Calculated properties

Compound; Space group; Functional; Shortest bond length from Cs to its first coordination sphere [Å]; Distance from Cs to its farthest first-shell neighbor [Å]
Cs2SrPb2Se4; C2/m; r²SCAN; 3.603; 4.511
CsC2O2; C2/m; r²SCAN; 3.052; 3.177